Computed values

Formula, Functional, Remark, Result
melt-quenched amorphous Si-Zn-Al-O (cation ratio Si:Zn:Al = 63:25:12), r²SCAN+rVV10, a learned potential made the glass; this method failed its lab check; its conductivities tend to be low, 100 K thermal conductivity by the Allen-Feldman (AF) method 0.417 W m-1 K-1; 150 K thermal conductivity by the Allen-Feldman (AF) method 0.565 W m-1 K-1; 200 K thermal conductivity by the Allen-Feldman (AF) method 0.667 W m-1 K-1; 250 K thermal conductivity by the Allen-Feldman (AF) method 0.739 W m-1 K-1; 400 K thermal conductivity by the Allen-Feldman (AF) method 0.868 W m-1 K-1; 500 K thermal conductivity by the Allen-Feldman (AF) method 0.914 W m-1 K-1
"melt-quenched amorphous antimony-tellurium-sulfur (21 at.% Sb, 18 at.% Te and 61 at.% S)", r²SCAN+rVV10, a learned potential made the glass; this method failed its lab check; its conductivities tend to be low, 100 K thermal conductivity by the Allen-Feldman (AF) method 0.147 W m-1 K-1; 150 K thermal conductivity by the Allen-Feldman (AF) method 0.159 W m-1 K-1; 200 K thermal conductivity by the Allen-Feldman (AF) method 0.165 W m-1 K-1; 250 K thermal conductivity by the Allen-Feldman (AF) method 0.169 W m-1 K-1; 400 K thermal conductivity by the Allen-Feldman (AF) method 0.173 W m-1 K-1; 500 K thermal conductivity by the Allen-Feldman (AF) method 0.174 W m-1 K-1
"melt-quenched amorphous tin-germanium-tellurium-selenium (11 at.% Sn, 12 at.% Ge, 39 at.% Te and 38 at.% Se)", r²SCAN+rVV10, a learned potential made the glass; this method failed its lab check; its conductivities tend to be low, 100 K thermal conductivity by the Allen-Feldman (AF) method 0.127 W m-1 K-1; 150 K thermal conductivity by the Allen-Feldman (AF) method 0.132 W m-1 K-1; 200 K thermal conductivity by the Allen-Feldman (AF) method 0.134 W m-1 K-1; 250 K thermal conductivity by the Allen-Feldman (AF) method 0.135 W m-1 K-1; 400 K thermal conductivity by the Allen-Feldman (AF) method 0.136 W m-1 K-1; 500 K thermal conductivity by the Allen-Feldman (AF) method 0.136 W m-1 K-1
"melt-quenched amorphous germanium-antimony-selenium (24 at.% Ge, 37 at.% Sb and 39 at.% Se)", r²SCAN+rVV10, a learned potential made the glass; this method failed its lab check; its conductivities tend to be low, 100 K thermal conductivity by the Allen-Feldman (AF) method 0.145 W m-1 K-1; 150 K thermal conductivity by the Allen-Feldman (AF) method 0.152 W m-1 K-1; 200 K thermal conductivity by the Allen-Feldman (AF) method 0.155 W m-1 K-1; 250 K thermal conductivity by the Allen-Feldman (AF) method 0.157 W m-1 K-1; 400 K thermal conductivity by the Allen-Feldman (AF) method 0.158 W m-1 K-1; 500 K thermal conductivity by the Allen-Feldman (AF) method 0.159 W m-1 K-1
melt-quenched amorphous Si-doped Al2O3 (18 cation % Si), r²SCAN+rVV10, a learned potential made the glass; this method failed its lab check; its conductivities tend to be low, 100 K thermal conductivity by the Allen-Feldman (AF) method 0.532 W m-1 K-1; 150 K thermal conductivity by the Allen-Feldman (AF) method 0.839 W m-1 K-1; 200 K thermal conductivity by the Allen-Feldman (AF) method 1.08 W m-1 K-1; 250 K thermal conductivity by the Allen-Feldman (AF) method 1.25 W m-1 K-1; 400 K thermal conductivity by the Allen-Feldman (AF) method 1.55 W m-1 K-1; 500 K thermal conductivity by the Allen-Feldman (AF) method 1.65 W m-1 K-1
"melt-quenched amorphous B0.368C0.632:H (32 at.% H, mass density 2.374 g cm⁻³)", r²SCAN+rVV10, a learned potential made the glass; the glass is under strong stress; this method failed its lab check; its conductivities tend to be low, 100 K thermal conductivity by the Allen-Feldman (AF) method 0.439 W m-1 K-1; 150 K thermal conductivity by the Allen-Feldman (AF) method 0.782 W m-1 K-1; 200 K thermal conductivity by the Allen-Feldman (AF) method 1.10 W m-1 K-1; 250 K thermal conductivity by the Allen-Feldman (AF) method 1.36 W m-1 K-1; 400 K thermal conductivity by the Allen-Feldman (AF) method 1.91 W m-1 K-1; 500 K thermal conductivity by the Allen-Feldman (AF) method 2.12 W m-1 K-1
"melt-quenched amorphous silver-germanium-selenium-sulfur (11 at.% Ag, 20 at.% Ge, 47 at.% Se and 22 at.% S)", r²SCAN+rVV10, a learned potential made the glass; this method failed its lab check; its conductivities tend to be low, 600 K thermal conductivity by the Allen-Feldman (AF) method 0.162 W m-1 K-1
"melt-quenched amorphous germanium-tellurium-selenium (6 at.% Ge, 37 at.% Te and 57 at.% Se)", r²SCAN+rVV10, a learned potential made the glass; this method failed its lab check; its conductivities tend to be low, 600 K thermal conductivity by the Allen-Feldman (AF) method 0.139 W m-1 K-1
"melt-quenched amorphous Si0.729B0.212C0.059:H (15 at.% H, mass density 2.402 g cm⁻³)", r²SCAN+rVV10, a learned potential made the glass; this method failed its lab check; its conductivities tend to be low, 100 K thermal conductivity by the Allen-Feldman (AF) method 0.402 W m-1 K-1; 150 K thermal conductivity by the Allen-Feldman (AF) method 0.536 W m-1 K-1; 200 K thermal conductivity by the Allen-Feldman (AF) method 0.615 W m-1 K-1; 250 K thermal conductivity by the Allen-Feldman (AF) method 0.664 W m-1 K-1; 400 K thermal conductivity by the Allen-Feldman (AF) method 0.730 W m-1 K-1; 500 K thermal conductivity by the Allen-Feldman (AF) method 0.748 W m-1 K-1
amorphous Zn40Ga30Sn30 oxide, r²SCAN+rVV10, a learned potential made the glass; this method failed its lab check; its conductivities tend to be low, 600 K thermal conductivity by the Allen-Feldman (AF) method 0.913 W m-1 K-1
"melt-quenched amorphous germanium-tellurium-selenium-sulfur (20 at.% Ge, 50 at.% Te, 25 at.% Se and 5 at.% S)", r²SCAN+rVV10, a learned potential made the glass; this method failed its lab check; its conductivities tend to be low, 100 K thermal conductivity by the Allen-Feldman (AF) method 0.116 W m-1 K-1; 150 K thermal conductivity by the Allen-Feldman (AF) method 0.120 W m-1 K-1; 200 K thermal conductivity by the Allen-Feldman (AF) method 0.122 W m-1 K-1; 250 K thermal conductivity by the Allen-Feldman (AF) method 0.123 W m-1 K-1; 400 K thermal conductivity by the Allen-Feldman (AF) method 0.124 W m-1 K-1; 500 K thermal conductivity by the Allen-Feldman (AF) method 0.124 W m-1 K-1
melt-quenched amorphous Ti-doped Ta2O5 (20 cation % Ti), r²SCAN+rVV10, a learned potential made the glass; this method failed its lab check; its conductivities tend to be low, 100 K thermal conductivity by the Allen-Feldman (AF) method 0.352 W m-1 K-1; 150 K thermal conductivity by the Allen-Feldman (AF) method 0.478 W m-1 K-1; 200 K thermal conductivity by the Allen-Feldman (AF) method 0.569 W m-1 K-1; 250 K thermal conductivity by the Allen-Feldman (AF) method 0.637 W m-1 K-1; 400 K thermal conductivity by the Allen-Feldman (AF) method 0.755 W m-1 K-1; 500 K thermal conductivity by the Allen-Feldman (AF) method 0.795 W m-1 K-1
"melt-quenched amorphous indium-germanium-selenium (18 at.% In, 28 at.% Ge and 54 at.% Se)", r²SCAN+rVV10, a learned potential made the glass; this method failed its lab check; its conductivities tend to be low, 100 K thermal conductivity by the Allen-Feldman (AF) method 0.179 W m-1 K-1; 150 K thermal conductivity by the Allen-Feldman (AF) method 0.194 W m-1 K-1; 200 K thermal conductivity by the Allen-Feldman (AF) method 0.200 W m-1 K-1; 250 K thermal conductivity by the Allen-Feldman (AF) method 0.202 W m-1 K-1; 400 K thermal conductivity by the Allen-Feldman (AF) method 0.206 W m-1 K-1; 500 K thermal conductivity by the Allen-Feldman (AF) method 0.207 W m-1 K-1
amorphous Si79P21 oxide, r²SCAN+rVV10, a learned potential made the glass; this method failed its lab check; its conductivities tend to be low, 100 K thermal conductivity by the Allen-Feldman (AF) method 0.459 W m-1 K-1; 150 K thermal conductivity by the Allen-Feldman (AF) method 0.638 W m-1 K-1; 200 K thermal conductivity by the Allen-Feldman (AF) method 0.762 W m-1 K-1; 250 K thermal conductivity by the Allen-Feldman (AF) method 0.852 W m-1 K-1; 400 K thermal conductivity by the Allen-Feldman (AF) method 1.01 W m-1 K-1; 500 K thermal conductivity by the Allen-Feldman (AF) method 1.07 W m-1 K-1
melt-quenched amorphous ITZO (Sn:Zn:In = 47:40:13), r²SCAN+rVV10, a learned potential made the glass; this method failed its lab check; its conductivities tend to be low, 100 K thermal conductivity by the Allen-Feldman (AF) method 0.440 W m-1 K-1; 150 K thermal conductivity by the Allen-Feldman (AF) method 0.579 W m-1 K-1; 200 K thermal conductivity by the Allen-Feldman (AF) method 0.675 W m-1 K-1; 250 K thermal conductivity by the Allen-Feldman (AF) method 0.742 W m-1 K-1; 400 K thermal conductivity by the Allen-Feldman (AF) method 0.844 W m-1 K-1; 500 K thermal conductivity by the Allen-Feldman (AF) method 0.874 W m-1 K-1
melt-quenched amorphous Zn-Sn-Al-Ga-O (cation ratio Zn:Sn:Al:Ga = 40:31:19:10), r²SCAN+rVV10, a learned potential made the glass; this method failed its lab check; its conductivities tend to be low, 100 K thermal conductivity by the Allen-Feldman (AF) method 0.437 W m-1 K-1; 150 K thermal conductivity by the Allen-Feldman (AF) method 0.586 W m-1 K-1; 200 K thermal conductivity by the Allen-Feldman (AF) method 0.689 W m-1 K-1; 250 K thermal conductivity by the Allen-Feldman (AF) method 0.762 W m-1 K-1; 400 K thermal conductivity by the Allen-Feldman (AF) method 0.877 W m-1 K-1; 500 K thermal conductivity by the Allen-Feldman (AF) method 0.912 W m-1 K-1
melt-quenched amorphous Al-Hf-Ta-O (cation ratio Al:Hf:Ta = 54:41:5), r²SCAN+rVV10, a learned potential made the glass; this method failed its lab check; its conductivities tend to be low, 600 K thermal conductivity by the Allen-Feldman (AF) method 1.12 W m-1 K-1
"melt-quenched amorphous germanium-silicon-tellurium-sulfur (19 at.% Ge, 30 at.% Si, 14 at.% Te and 37 at.% S)", r²SCAN+rVV10, a learned potential made the glass; this method failed its lab check; its conductivities tend to be low, 600 K thermal conductivity by the Allen-Feldman (AF) method 0.208 W m-1 K-1
melt-quenched amorphous In-Hf-O (cation ratio In:Hf = 74:26), r²SCAN+rVV10, a learned potential made the glass; this method failed its lab check; its conductivities tend to be low, 600 K thermal conductivity by the Allen-Feldman (AF) method 0.917 W m-1 K-1
melt-quenched amorphous ITO (Sn:In = 62:38), r²SCAN+rVV10, a learned potential made the glass; this method failed its lab check; its conductivities tend to be low, 100 K thermal conductivity by the Allen-Feldman (AF) method 0.442 W m-1 K-1; 150 K thermal conductivity by the Allen-Feldman (AF) method 0.589 W m-1 K-1; 200 K thermal conductivity by the Allen-Feldman (AF) method 0.691 W m-1 K-1; 250 K thermal conductivity by the Allen-Feldman (AF) method 0.763 W m-1 K-1; 400 K thermal conductivity by the Allen-Feldman (AF) method 0.876 W m-1 K-1; 500 K thermal conductivity by the Allen-Feldman (AF) method 0.910 W m-1 K-1
melt-quenched amorphous Hf-doped Ta2O5 (16 cation % Hf), r²SCAN+rVV10, a learned potential made the glass; this method failed its lab check; its conductivities tend to be low, 100 K thermal conductivity by the Allen-Feldman (AF) method 0.368 W m-1 K-1; 150 K thermal conductivity by the Allen-Feldman (AF) method 0.493 W m-1 K-1; 200 K thermal conductivity by the Allen-Feldman (AF) method 0.584 W m-1 K-1; 250 K thermal conductivity by the Allen-Feldman (AF) method 0.651 W m-1 K-1; 400 K thermal conductivity by the Allen-Feldman (AF) method 0.767 W m-1 K-1; 500 K thermal conductivity by the Allen-Feldman (AF) method 0.805 W m-1 K-1
melt-quenched amorphous Ti-Nb-La-Zr-O (cation ratio Ti:Nb:La:Zr = 62:23:10:5), r²SCAN+rVV10, a learned potential made the glass; this method failed its lab check; its conductivities tend to be low, 100 K thermal conductivity by the Allen-Feldman (AF) method 0.465 W m-1 K-1; 150 K thermal conductivity by the Allen-Feldman (AF) method 0.666 W m-1 K-1; 200 K thermal conductivity by the Allen-Feldman (AF) method 0.812 W m-1 K-1; 250 K thermal conductivity by the Allen-Feldman (AF) method 0.917 W m-1 K-1; 400 K thermal conductivity by the Allen-Feldman (AF) method 1.09 W m-1 K-1; 500 K thermal conductivity by the Allen-Feldman (AF) method 1.14 W m-1 K-1
amorphous Hf50La39Si11 oxynitride with 26% N, r²SCAN+rVV10, a learned potential made the glass; this method failed its lab check; its conductivities tend to be low, 600 K thermal conductivity by the Allen-Feldman (AF) method 0.800 W m-1 K-1
melt-quenched amorphous In-Sn-Zn-Ge-O (cation ratio In:Sn:Zn:Ge = 51:29:12:8), r²SCAN+rVV10, a learned potential made the glass; this method failed its lab check; its conductivities tend to be low, 600 K thermal conductivity by the Allen-Feldman (AF) method 0.865 W m-1 K-1
"melt-quenched amorphous Si0.214B0.243N0.543:H (30 at.% H, mass density 1.950 g cm⁻³)", r²SCAN+rVV10, a learned potential made the glass; this method failed its lab check; its conductivities tend to be low, 600 K thermal conductivity by the Allen-Feldman (AF) method 0.985 W m-1 K-1
"melt-quenched amorphous germanium-arsenic-selenium (23 at.% Ge, 17 at.% As and 60 at.% Se)", r²SCAN+rVV10, a learned potential made the glass; this method failed its lab check; its conductivities tend to be low, 600 K thermal conductivity by the Allen-Feldman (AF) method 0.151 W m-1 K-1
"melt-quenched amorphous germanium-antimony-selenium (9 at.% Ge, 30 at.% Sb and 61 at.% Se)", r²SCAN+rVV10, a learned potential made the glass; this method failed its lab check; its conductivities tend to be low, 600 K thermal conductivity by the Allen-Feldman (AF) method 0.167 W m-1 K-1
melt-quenched amorphous Ta-Ga-O (cation ratio Ta:Ga = 58:42), r²SCAN+rVV10, a learned potential made the glass; this method failed its lab check; its conductivities tend to be low, 600 K thermal conductivity by the Allen-Feldman (AF) method 0.794 W m-1 K-1
"melt-quenched amorphous germanium-antimony-selenium (31 at.% Ge, 14 at.% Sb and 55 at.% Se)", r²SCAN+rVV10, a learned potential made the glass; this method failed its lab check; its conductivities tend to be low, 600 K thermal conductivity by the Allen-Feldman (AF) method 0.183 W m-1 K-1
"melt-quenched amorphous germanium-tellurium-sulfur (19 at.% Ge, 47 at.% Te and 34 at.% S)", r²SCAN+rVV10, a learned potential made the glass; this method failed its lab check; its conductivities tend to be low, 600 K thermal conductivity by the Allen-Feldman (AF) method 0.129 W m-1 K-1
melt-quenched amorphous ITZO (Zn:In:Sn = 46:35:19), r²SCAN+rVV10, a learned potential made the glass; this method failed its lab check; its conductivities tend to be low, 600 K thermal conductivity by the Allen-Feldman (AF) method 0.882 W m-1 K-1
melt-quenched amorphous SiN0.587 (mass density 2.482 g cm⁻³), r²SCAN+rVV10, a learned potential made the glass; this method failed its lab check; its conductivities tend to be low, 600 K thermal conductivity by the Allen-Feldman (AF) method 1.03 W m-1 K-1